First-principles data

Formula & Symmetry & System & Method & Remark & Birefringence (n_e − n_o) \\
\hline
LaScO2S & #99 & - & r2SCAN meta-GGA & - & -0.029 \\
Sr2H3Br & #164 & - & BLYP & doubtful & -0.084 \\
NaIO3 & #160 & - & r2SCAN meta-GGA & doubtful: two programs disagree under PBEsol & -0.097 \\
RbAgTiF6 & #149 & - & DFT (PBEsol) & doubtful: two programs disagree under PBEsol & -0.123 \\
CaSnO3 & R-3 & - & r2SCAN meta-GGA & doubtful: two programs disagree under PBEsol & -0.085 \\
Mg3BN3 & P63/m & - & DFT (PBEsol) & - & -0.282 \\
YScV2O8 & #119 & - & DFT (PBEsol) & - & 0.222 \\
VCoGe & F-43m & - & HLE16 & - & 0.000 \\
Ba3SnTe4 & #221 & - & DFT (PBEsol) & - & 0.000 \\
LiLa2AgO2Se2 & #115 & - & r2SCAN meta-GGA & doubtful: two programs disagree under PBEsol & -0.075 \\
Ca3HgF8 & #221 & - & DFT (PBEsol) & - & 0.000 \\
ZrGeO4 & #141 & - & DFT (PBEsol) & - & 0.108 \\
LiNbO3-type MgTiO3 & #161 & - & DFT (PBEsol) & - & -0.110 \\
Mg4SiGeO8 & #156 & - & DFT (PBEsol) & - & 0.047 \\
LiLa2CuO2Se2 & P-4m2 & on the lattice of LiLa2CuO2S2 & DFT (PBEsol) & doubtful: two programs disagree under PBEsol & -0.143 \\
Ca2ZnWO6 & #87 & - & DFT (PBEsol) & doubtful & 0.013 \\